Calculated properties

We ran rev-vdW-DF2 on the band of the Si-O stretch of OH bonded to Si (mixed with the motion of the slab's own bonds; one mode per cell) at the reacting site before the step O-H* + SiMe3(OEt) → O-SiMe3* + EtOH on SiO2 (amorphous, surface OH: 4.1 nm⁻²) (1.5 nm² cell) (remark: one small patch, and a learned potential made the glass) and found that its mean bond length ⟨r⟩ of the stretching bonds is 1.649 Å.
We ran r²SCAN+rVV10 on the band of the Si-N stretch of NH bonded to Hf and Si (2 modes per cell) at the reacting site after the step N-H* + Hf(NEtMe)4 → N-Hf(NEtMe)3* + HNEtMe on β-Si3N4(0001) with 6.0 NH2 and 6.0 NH per nm² (1.5 nm² cell) (remark: the product may have lower forms) and found that its mean bond length ⟨r⟩ of the stretching bonds is 1.704 Å, its Cartesian spring constant between the bonded atoms along the internuclear axis is 20.8 eV/Å² and its contribution of the assigned motion to the band is 17 %.
When the band of the symmetric C-H stretch of CH3 bonded to N (4 modes per cell) at the reacting site after the step Si-H* + HfCp(NMe2)3 → Si-Hf(C5H5)(NMe2)2* + HNMe2 on Si(100)-(2×1), with one H on each dimer atom (1.2 nm² cell) is calculated with GGA-PBEsol (remark: the product may have lower forms), the mean bond length ⟨r⟩ of the stretching bonds is 1.111 Å.
We ran GGA-PBEsol on the band of the O-H stretch of hydrogen-bonded OH bonded to two Hf (one mode per cell) at the reacting site after the step O-H* + SiMe3(NMe2) → O-SiMe3* + HNMe2 on HfO2(-111) (monoclinic, hydroxylated, terminal OH 2.3/nm², bridging OH 2.3/nm²) (1.3 nm² cell) (remark: the product may have lower forms) and found that its mean bond length ⟨r⟩ of the stretching bonds is 1.020 Å.
When the band of the antisymmetric Mo-F stretch of F bonded to Mo (mixed with the bend of OH bonded to two Al; the lower in wavenumber of 2 such; one mode per cell) at the reacting site after the step O-H* + MoF6 → O-MoF5* + HF on OH-terminated α-Al2O3(0001) with 15.3 bridging OH nm⁻² (1.4 nm² cell) is calculated with r²SCAN+rVV10 (remark: the product may have lower forms), the mean bond length ⟨r⟩ of the stretching bonds is 1.880 Å and the Cartesian spring constant between the bonded atoms along the internuclear axis is 18.8 eV/Å².